Computed values

Ni2S2Tl, (101) slab, thickness: approx. 7 Å / PBEsol / density of states within about 0.2 eV of the Fermi level 0.957 states/eV per atom
L12 Fe3Pt (Pm-3m), (111) surface, 6.5 Å film / PBE / density of states within about 0.2 eV of the Fermi level 1.323 states/eV per atom / spin polarisation near the Fermi level -74.01 % / largest spin moment on one atom 2.886 μB
Cu3InO2 (R-3m, no. 166) / PBEsol / density of states within about 0.2 eV of the Fermi level 0.078 states/eV per atom
Si3C (R3m) / PBEsol / density of states within about 0.2 eV of the Fermi level 0.223 states/eV per atom / mean Fermi velocity 8.120 10⁵ m/s
MoNbS4 (Cm, no. 8), 2D form, 2-layer / PBE+D3(BJ) / density of states within about 0.2 eV of the Fermi level 0.492 states/eV per atom
α-Ti(0001) surface (P63/mmc, no. 194), 7.0-Å-thick slab / PBEsol / density of states within about 0.2 eV of the Fermi level 2.077 states/eV per atom
MgO, (001) film, about 8 Å thick, with Se for the outermost O / LDA / density of states within about 0.2 eV of the Fermi level 0.337 states/eV per atom
Ga3Pt2, (0001) slab, thickness: approx. 10 Å / PBEsol / density of states within about 0.2 eV of the Fermi level 0.190 states/eV per atom
HfMoN2 (P-6m2, no. 187) / PBEsol / density of states within about 0.2 eV of the Fermi level 0.284 states/eV per atom / mean Fermi velocity 2.371 10⁵ m/s / shear modulus (Hill average) 196.0 GPa / Young's modulus (Hill average) 486.9 GPa / elastic constant C11 551.4 GPa / elastic constant C12 183.3 GPa
Nb2Se3(010) surface (P21/m, no. 11), 3.4-Å-thick slab / PBE / density of states within about 0.2 eV of the Fermi level 1.066 states/eV per atom
Ir3Sc, (111) slab, ca. 9 Å thick, outermost scandium exchanged for titanium / r2SCAN / density of states within about 0.2 eV of the Fermi level 1.073 states/eV per atom
NbSSe (P-3m1, no. 164), 2D form, 4-layer / optB88-vdW / density of states within about 0.2 eV of the Fermi level 0.887 states/eV per atom